Q: What does DFT-PBEsol give for the (010) surface of SrTaF7 [P21/m] (14.4 Å film)?
A: The valence band maximum below the vacuum level is 9.18 eV.

Task: estimate the DFT-r2SCAN result for a (110)-oriented surface of gallium vanadium oxide (Ga₂V₂O₇) [C2/m, no. 12] (4.9 Å thick film).
Answer: valence band maximum below the vacuum level 4.96 eV

Task: estimate the HLE17 result for a sheet of titanium trisulfide [Cmcm, no. 63] (3L).
Answer: valence band maximum below the vacuum level 6.89 eV

Task: estimate the MS1 result for a (010)-oriented surface of F₂H₃K₅ [C2/m, no. 12] (7.7 Å thick film).
Answer: valence band maximum below the vacuum level 3.66 eV

Q: What does DFT (LDA) give for a (001)-oriented surface of indium gallium aluminum oxide (InGa₂AlO₆) [C2/c, no. 15] (5.2 Å thick film)?
A: The valence band maximum below the vacuum level is 7.33 eV.

Q: What does rVV10 give for a sheet of HfSSe₉Sn₄ [Cm, no. 8] (2L) (remark: doubtful)?
A: The valence band maximum below the vacuum level is 5.94 eV.

Q: What does WC give for a (101)-oriented surface of intermetallic Sr₄Zn [I4/m, no. 87] (3.7 Å thick film)?
A: The valence band maximum below the vacuum level is 1.03 eV.

Task: estimate the r2SCAN+D3(BJ) result for a sheet of AgInP2Se6 [P-31c] (1 layer).
Answer: valence band maximum below the vacuum level 5.60 eV

Task: estimate the PBEsol+D3(BJ) result for a (010)-oriented surface of rubidium thallium cadmium selenide (RbTlCdSe₂) [C2/m, no. 12] (4.4 Å thick film).
Answer: valence band maximum below the vacuum level 3.86 eV

Task: estimate the vdW-DF-C09 result for a (112̄0)-oriented surface of AsLa₂P [R3̄m, no. 166] (8.5 Å thick film).
Answer: valence band maximum below the vacuum level 3.26 eV

Q: What does DFT-r2SCAN give for the (100) surface of Na2AgPO4 [I-42m] (4.8 Å film)?
A: The valence band maximum below the vacuum level is 5.41 eV.

Q: What does HSEsol give for a (112̄0)-oriented surface of AsO₆SbSr [P312, no. 149] (10.2 Å thick film)?
A: The valence band maximum below the vacuum level is 8.37 eV.

Q: What does HSEsol give for a sheet of sodium hexachloropalladate(IV)?
A: The valence band maximum below the vacuum level is 8.85 eV.

Task: estimate the DFT-HSE06 result for a (100)-oriented surface of orthorhombic bismuth ferrite (5.5 Å thick film) (remark: not the ground state).
Answer: valence band maximum below the vacuum level 5.89 eV

Q: What does rMS-RPBEl give for the (010) surface of Hg3S2Se [Cc] (6.3 Å film)?
A: The valence band maximum below the vacuum level is 5.36 eV.

Q: What does HISS give for a (112̄0)-oriented surface of lead metastannate [R3̄c, no. 167] (5.8 Å thick film)?
A: The valence band maximum below the vacuum level is 6.53 eV.

Task: estimate the DFT-r2SCAN result for a (112̄0)-oriented surface of Al₃As₂InSb₂ [R3m, no. 160] (10.6 Å thick film).
Answer: valence band maximum below the vacuum level 5.17 eV

Task: estimate the HSEsol result for substitutional chlorine on the sulfur site (ClS) (next to 1 Cr and 2 In) in a sheet of indium chromium sulfide (InCrS₃) (on 1 of 12 sublattice sites).
Answer: valence band maximum below the vacuum level 6.13 eV

Q: What does DFT-HSE06 give for the (110) surface of Tl2Pb2Se3 [C2/m] (4.1 Å film)?
A: The valence band maximum below the vacuum level is 4.99 eV.

Task: estimate the optB88-vdW result for a (110)-oriented surface of Hg₂SeTe [Pmn2₁, no. 31] (4.0 Å thick film).
Answer: valence band maximum below the vacuum level 5.24 eV

Task: estimate the DFT-PBEsol result for a (101̄0)-oriented surface of beta-strontium cyanamide [R3̄m, no. 166] (3.4 Å thick film).
Answer: valence band maximum below the vacuum level 4.07 eV

Q: What does HSEsol+SOC give for a (100)-oriented surface of strontium beryllium phosphide (Sr₂BeP₂) [Cmc2₁, no. 36] (5.9 Å thick film)?
A: The valence band maximum below the vacuum level is 4.18 eV.

Task: estimate the DFT-PBEsol result for the (110) surface of chalcopyrite CuGaSe2 [I-42d] (7.9 Å film).
Answer: valence band maximum below the vacuum level 5.18 eV

Q: What does DFT-HSE06 give for a sheet of AcFI₂?
A: The valence band maximum below the vacuum level is 7.38 eV.